Calculated properties

- MnFe2Ga (space group Fm-3m), on the lattice of MnFe2Si: PBEsol+SOC net spin moment 0.5 μB/atom
- Ni₇Mn (space group Fm3̄m, no. 225), -2.25% biaxial strain in the (001) plane: DFT-LDA net spin moment 0.9 μB/atom
- Ga₂FeMn (space group P4/mmm, no. 123): DFT-LDA net spin moment 1.0 μB/atom
- Fe5Co (space group Cmmm), on the lattice of Fe5Ir: v2-sregTM net spin moment 2.4 μB/atom